## Cu2HgPbSSe3 (Cm), on the lattice of Cu2HgGeSSe3
PBEsol results
density of states within about 0.2 eV of the Fermi level: 0.188 states/eV per atom

## Mo$_2$Si$_3$C$_5$ (R3m, No. 160), +2% equibiaxial strain in (0001)
SOGGA results
density of states within about 0.2 eV of the Fermi level: 0.337 states/eV per atom
energy relative to the unstrained cell: 11.74 meV/atom
mean in-plane stress, positive in tension: 8.267 GPa

## Pt$_5$YTe (P4/mmm, No. 123)
HSE06 results
density of states within about 0.2 eV of the Fermi level: 0.342 states/eV per atom

## orthorhombic NiGe (Pnma), +1.6% biaxial strain in the (010) plane, other dimensions held
r²SCAN+SOC results
density of states within about 0.2 eV of the Fermi level: 0.324 states/eV per atom
energy relative to the unstrained cell: 6.366 meV/atom
mean in-plane stress, positive in tension: 4.646 GPa

## VGe$_2$ (P6$_2$22, No. 180), with the lattice vectors of TiGe$_2$
PBEsol+SOC results
density of states within about 0.2 eV of the Fermi level: 0.679 states/eV per atom
largest orbital moment on one atom, in size: 0.000 μB

## GaPt$_2$Mg (P4/mmm, No. 123)
PBEsol results
density of states within about 0.2 eV of the Fermi level: 0.212 states/eV per atom
mean Fermi velocity: 11.04 10⁵ m/s
shear modulus (Hill average): 70.63 GPa
Young's modulus (Hill average): 186.3 GPa
elastic constant C11: 247.7 GPa
elastic constant C12: 139.1 GPa

## ZrLuGe (P4/nmm, No. 129)
r²SCAN+D3(BJ)-ATM results
density of states within about 0.2 eV of the Fermi level: 0.532 states/eV per atom

## Hg$_3$Pt$_2$Sr (P6/mmm, No. 191), shear strain of +2.25% between the [0001] and [11-20] directions
r²SCAN results
density of states within about 0.2 eV of the Fermi level: 0.381 states/eV per atom
energy relative to the unstrained cell: 1.237 meV/atom
shear stress: 0.745 GPa

## 3R-Ta$_2$CS$_2$
HSE03 results
density of states within about 0.2 eV of the Fermi level: 0.250 states/eV per atom

## CoRhLaCa (Amm2, No. 38)
PBEsol results
density of states within about 0.2 eV of the Fermi level: 0.816 states/eV per atom
mean Fermi velocity: 2.023 10⁵ m/s
spin polarisation near the Fermi level: -34.79 %
largest spin moment on one atom: 0.724 μB

## CuZr$_2$Ge (P4/mmm, No. 123)
rSCAN results
density of states within about 0.2 eV of the Fermi level: 0.713 states/eV per atom
mean Fermi velocity: 3.211 10⁵ m/s

## InAlBAs3 (P3m1)
LDA results
density of states within about 0.2 eV of the Fermi level: 0.049 states/eV per atom
shear modulus (Hill average): 39.11 GPa
Young's modulus (Hill average): 100.2 GPa
elastic constant C11: 118.6 GPa
elastic constant C12: 46.87 GPa
elastic constant C13: 44.47 GPa

## L12 TaCo3 (Pm-3m)
rev-vdW-DF2 results
density of states within about 0.2 eV of the Fermi level: 0.960 states/eV per atom
mean Fermi velocity: 2.591 10⁵ m/s

## InCuNi$_2$ (I4/mmm, No. 139)
r²SCAN+rVV10 results
density of states within about 0.2 eV of the Fermi level: 0.349 states/eV per atom
mean Fermi velocity: 6.852 10⁵ m/s

## InTi$_3$ (I4/mmm, No. 139)
PBEsol results
density of states within about 0.2 eV of the Fermi level: 0.955 states/eV per atom
mean Fermi velocity: 2.397 10⁵ m/s

## ZrCoNiZn (F-43m), -0.5% uniaxial strain along [111]
MS-B86bl results
density of states within about 0.2 eV of the Fermi level: 0.837 states/eV per atom
mean Fermi velocity: 2.979 10⁵ m/s

## In$_4$AsSb$_3$ (R3m, No. 160), with the lattice vectors of In$_4$PSb$_3$
r²SCAN results
density of states within about 0.2 eV of the Fermi level: 0.031 states/eV per atom

## WBaAs$_3$ (C2/m, No. 12), pressure: 4.5 GPa
TM results
density of states within about 0.2 eV of the Fermi level: 0.337 states/eV per atom

## AgZr$_2$Sc$_2$ (I4/mmm, No. 139)
r²SCAN results
density of states within about 0.2 eV of the Fermi level: 1.318 states/eV per atom

## GePb3C3Sn (Pmm2)
SCAN results
density of states within about 0.2 eV of the Fermi level: 0.161 states/eV per atom

## A15 IrV$_3$ (Pm-3n, No. 223), +3.6% equibiaxial strain in (111)
mTASK results
density of states within about 0.2 eV of the Fermi level: 0.489 states/eV per atom

## TiCu2Zn (Fm-3m)
rSCAN results
density of states within about 0.2 eV of the Fermi level: 0.389 states/eV per atom
mean Fermi velocity: 4.716 10⁵ m/s

## In$_4$YSr (I-4m2, No. 119)
PBEsol results
density of states within about 0.2 eV of the Fermi level: 0.624 states/eV per atom

## Heusler GaRu$_2$Ti
LDA results
density of states within about 0.2 eV of the Fermi level: 0.861 states/eV per atom
mean Fermi velocity: 3.439 10⁵ m/s

## In$_2$Ni$_2$Sr (I4/mmm, No. 139)
BLYP results
density of states within about 0.2 eV of the Fermi level: 0.766 states/eV per atom

## NiPtCu8 (P2/m)
AM05 results
density of states within about 0.2 eV of the Fermi level: 0.402 states/eV per atom

## RhMnTe (F-43m, No. 216)
HSE06 results
density of states within about 0.2 eV of the Fermi level: 0.358 states/eV per atom
spin polarisation near the Fermi level: 50.77 %
shear modulus (Hill average): 30.85 GPa
Young's modulus (Hill average): 84.90 GPa
elastic constant C11: 148.4 GPa
elastic constant C12: 97.13 GPa

## L10 VIr (P4/mmm)
revTPSS results
density of states within about 0.2 eV of the Fermi level: 1.059 states/eV per atom
mean Fermi velocity: 4.548 10⁵ m/s

## MoSnS$_4$ (Cm, No. 8)
HSE06 results
density of states within about 0.2 eV of the Fermi level: 0.245 states/eV per atom

## PdIr$_3$ (R-3m, No. 166)
MVS results
density of states within about 0.2 eV of the Fermi level: 0.892 states/eV per atom
mean Fermi velocity: 5.581 10⁵ m/s

## V3Se2 (I4/mmm), on the lattice of V3Te2
HSE06+D3(BJ) results
density of states within about 0.2 eV of the Fermi level: 0.388 states/eV per atom

## PtTa$_7$ (I4/mmm, No. 139), uniaxially strained by -1.5% along [100]
rSCAN results
density of states within about 0.2 eV of the Fermi level: 0.675 states/eV per atom